We ran the study of adsorption in HSE06 (starting from r²SCAN's structures) on a (111) slab of BeMo₂B in Amm2, no. 38 (remark: on one of two sides that nearly tie) and found that its energy of adsorption of CO from the Heyd–Scuseria–Ernzerhof (HSE06) functional is -1.919 eV.